DFT results

compound & space group & functional & shear modulus μ [GPa] & Young's modulus E [GPa] & experiment \\
\hline
orthorhombic Sr₂GaSi (strontium gallium silicide) & Amm2, no. 38 & r2SCAN+rVV10 & 31 & 75 & - \\
TaRu3 & Pm-3m & GGA-PBEsol & 146 & 378 & - \\
hexagonal CuAuAl₂O₄ (copper gold aluminum oxide) & P6̄m2, no. 187 & r²SCAN & 82 & 216 & - \\
orthorhombic Zr₄GaN₂ (zirconium gallium nitride) & Cmcm, no. 63 & r²SCAN & 100 & 252 & - \\
Cu2HgIn2S5 & C2221 & r2SCAN+rVV10 & 23 & 61 & - \\
hexagonal Na-La-Sn compound NaLaSn & P6₃/mmc, no. 194 & r²SCAN & 22 & 56 & - \\
cubic lanthanum hexaboride & Pm3̄m, no. 221 & r²SCAN & 141 & 335 & Young's modulus = 488 GPa \\
cubic Ti₃SiC & Pm3̄m, no. 221 & r²SCAN & 41.3 & 115 & - \\
monoclinic Cr₄Sn₃(BP₃O₁₂)(PO₄)₅ & Cm, no. 8 & r2SCAN+U & 31 & 76 & - \\
orthorhombic calcium orthoplumbate & Pbam, no. 55 & r2SCAN+rVV10 & 61 & 156 & - \\
tetragonal NaIn₂AsSe₂ & I4̄m2, no. 119 & r2SCAN+rVV10 & 10 & 27 & - \\
tetragonal Sc₂GeO₂ & I4/mmm, no. 139 & r2SCAN+rVV10 & 29 & 79 & - \\
antiperovskite Ti₃InN & - & r²SCAN & 68 & 177 & - \\
hexagonal LaCu₃Si₂ (lanthanum copper silicide) & P6/mmm, no. 191 & r²SCAN & 59 & 150 & - \\
tetragonal Mn-Fe-Al compound MnFe₃Al₄ & I4/mmm, no. 139 & r²SCAN & 57 & 147 & - \\
rock-salt lead(II) telluride & - & r²SCAN & 26 & 65 & shear modulus = 21.1 GPa (rock salt, ultrasonic sound velocity), Young's modulus = 58 GPa \\